Computed values

We ran DFT (PBEsol) on Pd in an interstitial position in α-quartz germanium dioxide (P3_121) (in the lowest-energy configuration along its migration path) (remark: a rival form or path lies close; not checked against measurements) and found that its lowest principal value of the force dipole tensor at defect charge q = 0 (positive when it dilates the crystal) is 1.9 eV, its second-largest principal component of the elastic dipole tensor for charge state 0 (positive if the defect expands the lattice) is 4.2 eV and its highest principal component of the elastic dipole tensor, P_max (charge state 0, positive for expansion of the host) is 7.0 eV.

When Ca on the Ga site next to the Ga self-interstitial in wurtzite gallium nitride (most stable configuration of each charge state) is calculated with r2SCAN meta-GGA (remark: not checked against measurements), the lowest principal value of the defect elastic dipole, q = +2, Fermi energy at the valence-band maximum (expansion positive) is 24.7 eV, the elastic dipole P_mid (intermediate eigenvalue, positive for outward expansion of the crystal), charge +2, E_F = VBM is 27.0 eV and the largest principal value of the elastic dipole tensor in charge state +2 with the Fermi level at the VBM (positive for lattice expansion) is 28.8 eV.

We ran HSE06 hybrid DFT on Au on Ga's site in zinc-blende GaP (F-43m) (in its lowest form at each charge) (remark: the spin is unsure; not checked against measurements) and found that its lowest principal value of the force dipole tensor at defect charge q = 0 (positive when it dilates the crystal) is -1.3 eV, its second-largest principal component of the elastic dipole tensor for charge state 0 (positive if the defect expands the lattice) is -0.6 eV and its highest principal component of the elastic dipole tensor, P_max (charge state 0, positive for expansion of the host) is 6.3 eV.

We ran HSE06 hybrid DFT on a substitutional Bi impurity next to a substitutional In impurity in diamond-cubic germanium (Fd-3m) (most stable configuration of each charge state) and found that its lowest principal value of the force dipole tensor at defect charge q = 0 (positive when it dilates the crystal) is 11.1 eV, its second-largest principal component of the elastic dipole tensor for charge state 0 (positive if the defect expands the lattice) is 12.3 eV and its highest principal component of the elastic dipole tensor, P_max (charge state 0, positive for expansion of the host) is 12.3 eV.

When F on O's site next to Sn on Si's site in alpha-quartz SiO2 (P3221) (in its lowest form at each charge) is calculated with r2SCAN meta-GGA (remark: the supercell may bias an open shell's anisotropy; not checked against measurements), the lowest principal value of the force dipole tensor at defect charge q = 0 (positive when it dilates the crystal) is 3.9 eV, the second-largest principal component of the elastic dipole tensor for charge state 0 (positive if the defect expands the lattice) is 7.5 eV and the highest principal component of the elastic dipole tensor, P_max (charge state 0, positive for expansion of the host) is 9.8 eV.

We ran r2SCAN meta-GGA on B on the Si site next to C on the Si site in 4H-silicon carbide (most stable configuration of each charge state) (remark: not checked against measurements) and found that its lowest principal value of the force dipole tensor at defect charge q = 0 (positive when it dilates the crystal) is -23.0 eV, its second-largest principal component of the elastic dipole tensor for charge state 0 (positive if the defect expands the lattice) is -21.6 eV and its highest principal component of the elastic dipole tensor, P_max (charge state 0, positive for expansion of the host) is -11.7 eV.

We ran r2SCAN meta-GGA on Au in an interstitial position in magnesium oxide (Fm-3m) (in the lowest-energy configuration along its migration path) (remark: a rival form or path lies close; not checked against measurements) and found that its lowest principal value of the defect elastic dipole, q = -1, Fermi energy at the valence-band maximum (expansion positive) is 35.0 eV, its elastic dipole P_mid (intermediate eigenvalue, positive for outward expansion of the crystal), charge -1, E_F = VBM is 51.2 eV and its largest principal value of the elastic dipole tensor in charge state -1 with the Fermi level at the VBM (positive for lattice expansion) is 55.6 eV.

When La on Zr's site next to Ta on Hf's site in HfZrO4 (Pc) (an ordered alloy, in its lowest form at each charge) is calculated with r2SCAN meta-GGA (remark: the supercell may bias an open shell's anisotropy; not checked against measurements), the lowest principal value of the defect elastic dipole, q = -1, Fermi energy at the valence-band maximum (expansion positive) is 10.8 eV, the elastic dipole P_mid (intermediate eigenvalue, positive for outward expansion of the crystal), charge -1, E_F = VBM is 17.2 eV and the largest principal value of the elastic dipole tensor in charge state -1 with the Fermi level at the VBM (positive for lattice expansion) is 21.9 eV.

When Zr on Ga's site next to a vacancy of Ga in β-Ga2O3 (C2/m) (in its lowest form at each charge) is calculated with HSE06 hybrid DFT (remark: not checked against measurements), the lowest principal value of the defect elastic dipole, q = -2, Fermi energy at the valence-band maximum (expansion positive) is 2.8 eV, the elastic dipole P_mid (intermediate eigenvalue, positive for outward expansion of the crystal), charge -2, E_F = VBM is 10.1 eV and the largest principal value of the elastic dipole tensor in charge state -2 with the Fermi level at the VBM (positive for lattice expansion) is 18.9 eV.

We ran HSE06 hybrid DFT on Ni in an interstitial position in zinc blende gallium arsenide (most stable configuration of each charge state) and found that its lowest principal value of the force dipole tensor at defect charge q = 0 (positive when it dilates the crystal) is 2.2 eV, its second-largest principal component of the elastic dipole tensor for charge state 0 (positive if the defect expands the lattice) is 2.2 eV and its highest principal component of the elastic dipole tensor, P_max (charge state 0, positive for expansion of the host) is 4.6 eV.

We ran DFT (PBEsol) on Zn in an interstitial position in theta-alumina (in the lowest-energy configuration along its migration path) (remark: a rival form or path lies close; not checked against measurements) and found that its lowest principal value of the force dipole tensor at defect charge q = 0 (positive when it dilates the crystal) is 16.2 eV, its second-largest principal component of the elastic dipole tensor for charge state 0 (positive if the defect expands the lattice) is 19.4 eV and its highest principal component of the elastic dipole tensor, P_max (charge state 0, positive for expansion of the host) is 25.5 eV.

When Si on the Al site next to Te on the As site in B3 aluminum arsenide (most stable configuration of each charge state) is calculated with DD-r2SCAN (remark: not checked against measurements), the lowest principal value of the force dipole tensor at defect charge q = 0 (positive when it dilates the crystal) is 2.2 eV, the second-largest principal component of the elastic dipole tensor for charge state 0 (positive if the defect expands the lattice) is 2.2 eV and the highest principal component of the elastic dipole tensor, P_max (charge state 0, positive for expansion of the host) is 7.3 eV.

When La on the Hf site next to Ta on the Hf site in hafnium oxide (Pca2_1) (most stable configuration of each charge state) is calculated with HSE06 hybrid DFT (remark: not checked against measurements), the lowest principal value of the force dipole tensor at defect charge q = 0 (positive when it dilates the crystal) is 11.5 eV, the second-largest principal component of the elastic dipole tensor for charge state 0 (positive if the defect expands the lattice) is 13.4 eV and the highest principal component of the elastic dipole tensor, P_max (charge state 0, positive for expansion of the host) is 20.6 eV.

We ran DD-r2SCAN on Fe on the Sn site in rutile tin dioxide (most stable configuration of each charge state) (remark: the supercell may bias an open shell's anisotropy; not checked against measurements) and found that its lowest principal value of the defect elastic dipole, q = +1, Fermi energy at the valence-band maximum (expansion positive) is -15.8 eV, its elastic dipole P_mid (intermediate eigenvalue, positive for outward expansion of the crystal), charge +1, E_F = VBM is -15.2 eV and its largest principal value of the elastic dipole tensor in charge state +1 with the Fermi level at the VBM (positive for lattice expansion) is -9.6 eV.

We ran r2SCAN meta-GGA on Al on the Si site next to H in an interstitial position in zircon-type ZrSiO4 (most stable configuration of each charge state) (remark: not checked against measurements) and found that its lowest principal value of the force dipole tensor at defect charge q = 0 (positive when it dilates the crystal) is 3.8 eV, its second-largest principal component of the elastic dipole tensor for charge state 0 (positive if the defect expands the lattice) is 9.3 eV and its highest principal component of the elastic dipole tensor, P_max (charge state 0, positive for expansion of the host) is 12.4 eV.

When Ca on the Be site next to a Be vacancy in wurtzite beryllium oxide (P6_3mc) (in the lowest-energy configuration along its migration path) is calculated with r2SCAN meta-GGA (remark: a rival form or path lies close; not checked against measurements), the lowest principal value of the defect elastic dipole, q = -2, Fermi energy at the valence-band maximum (expansion positive) is 15.6 eV, the elastic dipole P_mid (intermediate eigenvalue, positive for outward expansion of the crystal), charge -2, E_F = VBM is 30.4 eV and the largest principal value of the elastic dipole tensor in charge state -2 with the Fermi level at the VBM (positive for lattice expansion) is 37.1 eV.

When Ag on the Zn site next to Ga on the Zn site in B4 zinc oxide (most stable configuration of each charge state) is calculated with r2SCAN meta-GGA (remark: not checked against measurements), the lowest principal value of the defect elastic dipole, q = +1, Fermi energy at the valence-band maximum (expansion positive) is 4.4 eV, the elastic dipole P_mid (intermediate eigenvalue, positive for outward expansion of the crystal), charge +1, E_F = VBM is 7.0 eV and the largest principal value of the elastic dipole tensor in charge state +1 with the Fermi level at the VBM (positive for lattice expansion) is 10.3 eV.

When Be on the Al site next to S on the N site in wurtzite aluminum nitride (P6_3mc) (most stable configuration of each charge state) is calculated with DD-r2SCAN (remark: not checked against measurements), the lowest principal value of the force dipole tensor at defect charge q = 0 (positive when it dilates the crystal) is 8.4 eV, the second-largest principal component of the elastic dipole tensor for charge state 0 (positive if the defect expands the lattice) is 8.5 eV and the highest principal component of the elastic dipole tensor, P_max (charge state 0, positive for expansion of the host) is 11.6 eV.

When Be on C's site next to N on C's site in C (Fd-3m) (in its lowest form at each charge) is calculated with DD-r2SCAN, the lowest principal value of the defect elastic dipole, q = +1, Fermi energy at the valence-band maximum (expansion positive) is 7.7 eV, the elastic dipole P_mid (intermediate eigenvalue, positive for outward expansion of the crystal), charge +1, E_F = VBM is 7.7 eV and the largest principal value of the elastic dipole tensor in charge state +1 with the Fermi level at the VBM (positive for lattice expansion) is 16.1 eV.

When He in an interstitial position in WC-type tantalum nitride (in the lowest-energy configuration along its migration path) is calculated with RPBE (remark: not checked against measurements), the lowest eigenvalue of the elastic dipole tensor (positive for lattice expansion) is 6.0 eV, the second-largest principal component of the elastic dipole tensor (positive if the defect expands the lattice) is 11.6 eV and the P_1 (elastic dipole principal values ordered P_1 ≥ P_2 ≥ P_3, positive for dilatation of the crystal) is 11.6 eV.

When Zr on La's site next to a vacancy of La in hexagonal La2O3 (P-3m1) (in its lowest form at each charge) is calculated with r2SCAN meta-GGA (remark: the supercell may bias an open shell's anisotropy; not checked against measurements), the lowest principal value of the defect elastic dipole, q = -3, Fermi energy at the valence-band maximum (expansion positive) is -1.6 eV, the elastic dipole P_mid (intermediate eigenvalue, positive for outward expansion of the crystal), charge -3, E_F = VBM is 7.9 eV and the largest principal value of the elastic dipole tensor in charge state -3 with the Fermi level at the VBM (positive for lattice expansion) is 9.3 eV.

When Mg on Al's site next to a vacancy of Al in rhombohedral LaAlO3 (R-3c) (in its lowest form at each charge) is calculated with r2SCAN meta-GGA (remark: rough, as the host's stress is far from linear; the pair may not be bound; not checked against measurements), the lowest principal value of the defect elastic dipole, q = -4, Fermi energy at the valence-band maximum (expansion positive) is 19.4 eV, the elastic dipole P_mid (intermediate eigenvalue, positive for outward expansion of the crystal), charge -4, E_F = VBM is 22.7 eV and the largest principal value of the elastic dipole tensor in charge state -4 with the Fermi level at the VBM (positive for lattice expansion) is 23.4 eV.

We ran DD-r2SCAN on Au on Si's site next to interstitial Si in diamond cubic Si (Fd-3m) (in its lowest form at each charge) and found that its lowest principal value of the defect elastic dipole, q = -1, Fermi energy at the valence-band maximum (expansion positive) is 5.2 eV, its elastic dipole P_mid (intermediate eigenvalue, positive for outward expansion of the crystal), charge -1, E_F = VBM is 5.2 eV and its largest principal value of the elastic dipole tensor in charge state -1 with the Fermi level at the VBM (positive for lattice expansion) is 15.7 eV.

We ran HSE06 hybrid DFT on Ga on the Zr site next to an O vacancy in monoclinic zirconia (most stable configuration of each charge state) (remark: not checked against measurements) and found that its lowest principal value of the defect elastic dipole, q = +1, Fermi energy at the valence-band maximum (expansion positive) is -11.3 eV, its elastic dipole P_mid (intermediate eigenvalue, positive for outward expansion of the crystal), charge +1, E_F = VBM is -6.0 eV and its largest principal value of the elastic dipole tensor in charge state +1 with the Fermi level at the VBM (positive for lattice expansion) is 1.3 eV.